First-principles data

Task: estimate the r2SCAN + spin-orbit coupling result for Tl3Ac2BiS6 (C2/m).
Answer: valence spin splitting 0.00 meV, valence spin splitting coefficient α 0.00 eV Å, conduction spin splitting 0.00 meV and conduction spin splitting coefficient α 0.00 eV Å

Task: estimate the DFT (r2SCAN) result for LaRh2B2 (I4/mmm).
Answer: colour CIELAB (L*) 72, colour CIELAB (a*) 2, colour CIELAB (b*) 1 and colour CIELAB (C*) 2

Task: estimate the DFT (r2SCAN) result for MnAgZn4 (P4/mmm).
Answer: largest spin moment within a sphere 3.84 μB

Task: estimate the DFT (r2SCAN) result for Sc3Rh5 (Cmmm).
Answer: states at the Fermi level 0.75 per eV per atom